Computed values

r2SCAN-D4/SMD//B3LYP-D4 predicts that the aqueous cleavage of the Si-H bond of SiH(SiH3)2-H (a cluster model of silicon) by F⁻ with NH4⁺ (associative mechanism, 3 additional explicit waters, preformed etchant complex at 1 mol/L) (remark: this method missed its lab check; the change with temperature is unreliable) has a common logarithm of the transition-state theory (TST) rate per bond per second with 1 molar pre-associated etchant at 80 °C of -1.4.

r2SCAN molecular dynamics predicts that the recoil ejection of SiCl from the surface of bare buckled-dimer Si(100)-p(2×2) + Cl (5.1 nm⁻²) (9.406 eV of recoil energy imparted along the outward normal to the entire SiCl moiety, attached via 3 Si–Si bonds with its Si lying 1.94 Å beneath the topmost atom, 1.18 nm² simulation cell, 0 K, single run) has a magnetic moment summed over the atomic spheres of the SiCl at 117.52 fs of 0.17 Bohr magnetons and a magnetic moment summed over the atomic spheres of the SiCl at 151.04 fs of 0.26 Bohr magnetons.

r2SCAN+rVV10 gives one Cl2 molecule in amorphous SiO2 of low density (remark: not checked against measurements; the glass is a bond-switching model) a median lowest-site insertion energy E_ins (5 cells, free-gas reference, negative = bound) of -0.52 eV and a dissolution energy at the most favorable site including zero-point energy (referenced to the free gas, negative for binding, median across 5 cells) of -0.50 eV.

CCSD(T)//ωB97X-D3(BJ) gives F⁻ formation from gaseous SiHF2 by electron-induced ion-pair dissociation, leaving SiHF⁺ (remark: not checked against measurements) a thermochemical reaction threshold ΔE(0 K) of 11.34 eV.

ωB97M-V/SMD//B3LYP-D4 with no outer waters gives the aqueous conversion of [Cu(HO2)3(H2O)]⁻ (square planar, doublet, ligand bound by 3 O, protonated at O ×3) to [Cu(HO2)3]⁻ (T-shaped, doublet, ligand bound by 3 O, protonated at O ×3) (balanced by liquid water; ligand, in any protonation state: peroxide) (remark: not checked against measurements) a change in standard Gibbs free energy at 25 °C of 15.8 kJ mol⁻¹.

r2SCAN+rVV10 gives a free-standing (100) film of 6 cation layers cut from β (C2/m) Ga2O3 (indexed on a 12.2 × 3.0 × 5.8 Å cell, 2×1 cell, with 1 × (O replaced by 2 F) on each face per 35 Å² cell) (remark: not checked against measurements) a surface energy σ (mean of both faces, relative to the crystal and free HF and H2O at 0 K) of 0.63 J/m^2, an energy relative to the bulk β (C2/m) phase and free HF and H2O at 0 K of 116.6 meV per cation, an oxygen-to-fluorine substitution energy of the bare film per O replaced by 2 F (reactant HF, byproduct H2O, negative if favorable) of -0.562 eV, an absolute vacuum-level difference between the two surfaces of 0.00 eV and an ionization energy shift with respect to the bare film (referenced to the bulk band edge, average of both faces) of 2.23 eV.

DD-r2SCAN + one-dimensional multiphonon theory with HSE06 coupling predicts that a rhodium dopant on a hafnium site in monoclinic hafnium oxide (μ_tot(q = -1) = 0 μB, μ_tot(q = -2) = 1 μB) (remark: such values missed their lab check badly, and real capture can be far faster) has a σn (direct multiphonon, 300 K, q = -1) of 5.2e-19 cm².

transition-state theory on RPBE//r2SCAN+rVV10 predicts that the reaction O-AlMe(OiPr)* → O-AlMe(OH)* + MeCH=CH2 (alkene elimination; following O-H* + AlMe2(OiPr) → O-AlMe(OiPr)* + CH4; the grafted Al is bonded to one O and one OH of the surface) on α-phase Al2O3(0001) surface after hydroxylation, with an areal density of bridging OH of 15.3 nm⁻² (1.37 nm² slab cell) (remark: not checked against measurements) has a log10 k (k in s⁻¹) at 100 °C of -15.8, a log10 k (k in s⁻¹) at 200 °C of -9.8, a log10 k (k in s⁻¹) at 300 °C of -5.8 and a log10 k (k in s⁻¹) at 400 °C of -3.0.

LAK on r2SCAN geometries predicts that an O atom (of a hydroxyl; neighbours Zn at 1.91 Å (which has 4 O), Zn at 1.97 Å (3 O); H at 1.002 Å; 1.0 Å from the defect) at interstitial H (charge -1; as a hydroxyl; nearest metals Zn at 2.4 Å, Zn at 2.5 Å, Zn at 2.7 Å, In at 3.2 Å and Ga at 3.3 Å) in amorphous InGaZnO4 of low density (5.53 g/cm³) (remark: such values missed their lab check; a learned potential made the glass; it may ionize in a larger cell; metals trap two of the electrons, and in HSE06 such forms are almost never as stable as charge +1; includes a lasting rearrangement of the glass; the sign means little, as η is near 1) has a ¹⁷O quadrupolar coupling constant C_Q of -3.90 MHz and a quadrupolar asymmetry of 0.82.

LDA predicts that lanthanum-doped monoclinic HfO2, S.G. P21/c, 6.25% cation-site doping, O-site vacancies 1.56% compensating and 1.56% uncompensated (fully relaxed, single Hf30La2O62 SQS) (remark: not checked against measurements) has a shortest pseudocubic lattice parameter of 5.060 Å, an intermediate axis length of the pseudocubic unit cell of 5.172 Å and a longest pseudocubic lattice constant of 5.221 Å.

r2SCAN-D4/SMD//B3LYP-D4 gives the aqueous cleavage of the Si-N bond of Si(OH)2F-NHSiH3 (a cluster model of silicon nitride) by H3PO4 (3 further explicit waters, etchant at 1 mol/L, associative path) (remark: this method missed its lab check) a Gibbs energy ΔG of the post-reactive complex relative to the reactants at infinite separation (25 °C) of -38.1 kJ mol⁻¹.

LAK on r2SCAN geometries gives an O atom (bonded to 2 In and 1 Ga at 1.88 to 2.15 Å) in amorphous 2:1:2 indium-gallium-zinc oxide (defect-free quenched configuration #1) (remark: such values missed their lab check; a learned potential made the glass) a ¹⁷O quadrupolar coupling constant C_Q of 3.76 MHz.